LAK predicts that CuTiW (No. 129) (+1.2% biaxial strain in the (110) plane) has a density of states within about 0.2 eV of the Fermi level of 0.479 states/eV per atom.
r2SCAN meta-GGA predicts that C$_{2}$V$_{3}$ (No. 167) has a density of states within about 0.2 eV of the Fermi level of 0.635 states/eV per atom.
HSE03 predicts that HfNbO4 (I-4m2) (at 12 GPa) has a density of states within about 0.2 eV of the Fermi level of 0.571 states/eV per atom.
HSE06+D3(BJ) predicts that PtSe$_{3}$TaTe (No. 8) (-1.2% biaxial strain in the (100) plane) has a density of states within about 0.2 eV of the Fermi level of 0.399 states/eV per atom, an energy relative to the unstrained cell of 3.077 meV/atom and a mean in-plane stress, positive in tension of -1.870 GPa.
AM05 predicts that V4WRu (Cmmm) has a density of states within about 0.2 eV of the Fermi level of 0.504 states/eV per atom.
BEEF-vdW gives Cu$_{2}$SbSn (No. 166) (on the lattice of Au2SnSb) a density of states within about 0.2 eV of the Fermi level of 0.543 states/eV per atom and a mean Fermi velocity of 7.810 10⁵ m/s.
r2SCAN+rVV10 predicts that Cu6BSn2 (No. 225) (remark: doubtful) has a density of states within about 0.2 eV of the Fermi level of 0.330 states/eV per atom.
HSE06 hybrid DFT predicts that AlY$_{4}$Zn (No. 123) has a density of states within about 0.2 eV of the Fermi level of 0.795 states/eV per atom.
r2SCAN meta-GGA gives PtAl4 (R-3m) a density of states within about 0.2 eV of the Fermi level of 0.359 states/eV per atom.
WC gives CaCdCu4 (F-43m) a density of states within about 0.2 eV of the Fermi level of 0.578 states/eV per atom.
GGA-PBEsol predicts that Cu$_{2}$Ge$_{2}$Sm (No. 139) (remark: not the ground state) has a density of states within about 0.2 eV of the Fermi level of 2.197 states/eV per atom, a spin polarisation near the Fermi level of 85.71 % and a largest spin moment on one atom of 5.529 μB.
optPBE-vdW predicts that Re2S3Te (Pm, no. 6) has a density of states within about 0.2 eV of the Fermi level of 0.325 states/eV per atom.
r2SCAN meta-GGA predicts that Cu3Sn4 (C2/m) (+3.38% shear strain between [100] and [010]) has a density of states within about 0.2 eV of the Fermi level of 0.343 states/eV per atom, an energy relative to the unstrained cell of 2.366 meV/atom and a shear stress of 1.082 GPa.
mBEEF gives Ir$_{4}$MgY (No. 216) a density of states within about 0.2 eV of the Fermi level of 0.872 states/eV per atom.
r2SCAN+D3(BJ) predicts that AgAu$_{2}$Zn (No. 123) has a density of states within about 0.2 eV of the Fermi level of 0.249 states/eV per atom and a mean Fermi velocity of 12.13 10⁵ m/s.
r2SCAN+rVV10 predicts that Zr2As (I4/mmm) (at 4 GPa) has a density of states within about 0.2 eV of the Fermi level of 0.542 states/eV per atom.
GGA-PBEsol gives corundum-type O$_{3}$V$_{2}$ (+0.8% uniaxial strain along [0001]) a density of states within about 0.2 eV of the Fermi level of 0.302 states/eV per atom, a spin polarisation near the Fermi level of 11.20 % and a largest spin moment on one atom of 0.869 μB. When unstrained O3V2 (R-3c) is measured, the ordered moment is 1.2 μB (for V).
GGA-PBEsol predicts that C$_{4}$Hf$_{2}$NbSi (No. 156) has a density of states within about 0.2 eV of the Fermi level of 0.409 states/eV per atom, a shear modulus (Hill average) of 56.57 GPa, a Young's modulus (Hill average) of 153.1 GPa, an elastic constant C11 of 261.8 GPa, an elastic constant C12 of 118.5 GPa and an elastic constant C13 of 125.1 GPa.
SCAN predicts that Mo$_{2}$NiRh (No. 139) (remark: doubtful: the average over energy may be far from the value at the Fermi level itself, and can even change the other way) has a density of states within about 0.2 eV of the Fermi level of 0.881 states/eV per atom and a mean Fermi velocity of 3.718 10⁵ m/s.
r2SCAN+D4 gives Au$_{5}$MgSr (No. 119) a density of states within about 0.2 eV of the Fermi level of 0.346 states/eV per atom.
r2SCAN+rVV10 predicts that InIrOsTi (No. 216) has a density of states within about 0.2 eV of the Fermi level of 0.197 states/eV per atom and a mean Fermi velocity of 1.639 10⁵ m/s.
GGA-PBEsol gives Ti2VSi2 (P4/mbm) (+1% uniaxial strain along [110]) a density of states within about 0.2 eV of the Fermi level of 0.544 states/eV per atom, an energy relative to the unstrained cell of 1.194 meV/atom and a uniaxial stress, positive in tension of 2.673 GPa.
MGGAC gives ZrPt2Se6 (P-3m1) (at 8 GPa) a density of states within about 0.2 eV of the Fermi level of 0.120 states/eV per atom.
HSE06 hybrid DFT gives B$_{4}$ScTa (No. 71) a density of states within about 0.2 eV of the Fermi level of 0.105 states/eV per atom.
r2SCAN+SOC gives BRu$_{6}$Ti$_{2}$ (No. 225) a density of states within about 0.2 eV of the Fermi level of 1.136 states/eV per atom.
r2SCAN meta-GGA gives W2GaSi3 (P4mm) a density of states within about 0.2 eV of the Fermi level of 0.305 states/eV per atom, a Drude plasma energy (mean over directions) of 3.634 eV, a Drude plasma energy (in the basal plane) of 4.167 eV, a Drude plasma energy (along c) of 2.214 eV, a resistivity times mean free path, ρλ (mean over directions) of 18.74 10⁻¹⁶ Ω m² and a resistivity times mean free path, ρλ (in the basal plane) of 14.44 10⁻¹⁶ Ω m².
r2SCAN+rVV10 predicts that Al$_{6}$RhZn$_{2}$ (No. 189) (remark: doubtful) has a density of states within about 0.2 eV of the Fermi level of 0.323 states/eV per atom.
AM05 gives AuCu$_{2}$Ir (No. 160) (on the lattice of NiAuCu2) a density of states within about 0.2 eV of the Fermi level of 0.606 states/eV per atom and a mean Fermi velocity of 4.319 10⁵ m/s.
TASK gives CuO (No. 131) a density of states within about 0.2 eV of the Fermi level of 0.563 states/eV per atom and a mean Fermi velocity of 2.895 10⁵ m/s.
r2SCAN meta-GGA gives Heusler Cu$_{2}$InSc (No. 225) (+1% biaxial strain in the (001) plane) a density of states within about 0.2 eV of the Fermi level of 0.352 states/eV per atom, a mean Fermi velocity of 6.197 10⁵ m/s, an energy relative to the unstrained cell of 1.433 meV/atom and a mean in-plane stress, positive in tension of 1.347 GPa.
HSE06 hybrid DFT gives LaNiAl2 (Cmcm) a density of states within about 0.2 eV of the Fermi level of 0.414 states/eV per atom.
r2SCAN-L predicts that SrGa2H2 (P-3m1) has a density of states within about 0.2 eV of the Fermi level of 0.038 states/eV per atom.